Computed values

1. LaFe2SbO6 (Cmc21, orthorhombic): r2SCAN+U maximum altermagnetic spin splitting 0.10 eV, avg. altermagnetic splitting ΔE_avg 0.017 eV, energy gain of the most stable altermagnetic configuration over the lowest non-altermagnetic one 26.4 meV per magnetic atom
2. Co2GeO4 (I-42d): DFT (r2SCAN) maximum altermagnetic spin splitting 0.07 eV, avg. altermagnetic splitting ΔE_avg 0.017 eV, energy gain of the most stable altermagnetic configuration over the lowest non-altermagnetic one 2.1 meV per magnetic atom
3. NbTcO4 (I41md, tetragonal): DFT (r2SCAN) maximum altermagnetic spin splitting 0.44 eV, avg. altermagnetic splitting ΔE_avg 0.106 eV, energy gain of the most stable altermagnetic configuration over the lowest non-altermagnetic one 46.3 meV per magnetic atom
4. V3O4 (I41md, tetragonal): DFT (r2SCAN) maximum altermagnetic spin splitting 0.16 eV, avg. altermagnetic splitting ΔE_avg 0.031 eV
5. FeO3 (I222, orthorhombic): r2SCAN+U maximum altermagnetic spin splitting 0.30 eV, avg. altermagnetic splitting ΔE_avg 0.062 eV, energy gain of the most stable altermagnetic configuration over the lowest non-altermagnetic one 42.6 meV per magnetic atom
6. Sr4Y4Mn2Fe3Zr3O24 (P21/c): DFT (r2SCAN) maximum altermagnetic spin splitting 0.06 eV, avg. altermagnetic splitting ΔE_avg 0.011 eV, energy gain of the most stable altermagnetic configuration over the lowest non-altermagnetic one 0.0 meV per magnetic atom
7. Ti2GeTc3O12 (I41md): r2SCAN+U maximum altermagnetic spin splitting 0.50 eV, avg. altermagnetic splitting ΔE_avg 0.127 eV, energy gain of the most stable altermagnetic configuration over the lowest non-altermagnetic one 19.3 meV per magnetic atom
8. Sr2ON2 (I41/amd): DFT (r2SCAN) maximum altermagnetic spin splitting 0.51 eV, avg. altermagnetic splitting ΔE_avg 0.087 eV, energy gain of the most stable altermagnetic configuration over the lowest non-altermagnetic one 57.4 meV per magnetic atom
9. potassium trichloridocuprate(II) (P42/mbc, tetragonal): r2SCAN+U maximum altermagnetic spin splitting 0.08 eV, avg. altermagnetic splitting ΔE_avg 0.010 eV, energy gain of the most stable altermagnetic configuration over the lowest non-altermagnetic one 0.0 meV per magnetic atom
10. LaCuO3 (Pnma): r2SCAN+U maximum altermagnetic spin splitting 0.17 eV, avg. altermagnetic splitting ΔE_avg 0.023 eV, energy gain of the most stable altermagnetic configuration over the lowest non-altermagnetic one 130.9 meV per magnetic atom
11. Cu4SiO6 (I-42d, tetragonal): r2SCAN+U maximum altermagnetic spin splitting 0.78 eV, avg. altermagnetic splitting ΔE_avg 0.174 eV, energy gain of the most stable altermagnetic configuration over the lowest non-altermagnetic one 0.4 meV per magnetic atom
12. NaCuVF7 (C2/c, monoclinic): r2SCAN+U maximum altermagnetic spin splitting 0.32 eV, avg. altermagnetic splitting ΔE_avg 0.061 eV, energy gain of the most stable altermagnetic configuration over the lowest non-altermagnetic one 0.2 meV per magnetic atom
13. α-diiron trioxide (R-3c, rhombohedral): r2SCAN+U maximum altermagnetic spin splitting 0.47 eV, avg. altermagnetic splitting ΔE_avg 0.081 eV, energy gain of the most stable altermagnetic configuration over the lowest non-altermagnetic one 69.9 meV per magnetic atom